Simulation summary

| Formula | Space group | System | Functional | Result |
|---|---|---|---|---|
| chalcopyrite SnBeAs2 | No. 122 | start: r²SCAN | G₀W₀@r²SCAN | min. Eg^dir (G0W0, r2SCAN start) 1.73 eV; smallest vertical gap minus band gap by single-shot GW on r2SCAN orbitals 0.21 eV |
| gamma AlTi | - | - | anisotropic Eliashberg theory in PBEsol | superconducting critical temperature Tc (anisotropic Migdal–Eliashberg) 1.7 K |
| Hg3Li | No. 194 | - | phonons alone in PBEsol, at 300 K | electron MFP at 300 K 7.5 nm |
| PdZr2H2 | No. 139 | - | r2SCAN meta-GGA | ΔEf -0.59 eV atom⁻¹ |
| calcite-type ScBO3 | No. 167 | - | HSE06 hybrid DFT | computed electronic band gap 6.30 eV |
| BeLiAs | No. 129 | - | r2SCAN meta-GGA | volumetric heat capacity at 298 K in the harmonic approximation (r2SCAN) 2.43 MJ/(m³·K) |
| TaNaN2 | No. 166 | - | r2SCAN meta-GGA | ion-clamped dielectric constant (r²SCAN) 7.78 |
| ZnMg3 | No. 194 | - | r2SCAN meta-GGA | total magnetic moment per atom 0.00 μB per atom |
| CdK4P2 | No. 166 | - | r²SCAN+rVV10 | ΔEf -0.46 eV atom⁻¹ |
| Rb2SiF6 | No. 164 | - | DFT (PBEsol) | total magnetic moment per atom 0.00 μB per atom |
| FeOCl-type TiNBr | - | - | r²SCAN+D4 | ΔEf -1.65 eV atom⁻¹ |
| ScOI | P4/nmm | - | r²SCAN+D4 | average volume per atom 21.1 Å3/atom |